DFT results

Crystal	Symmetry	Functional	Mean distance from Pd to its 9 nearest neighbours [Å]	Mean distance from Ir to its 9 nearest neighbours [Å]
Zr2IrPdNi4Si8	Pm	DFT (PBEsol)	2.569	2.639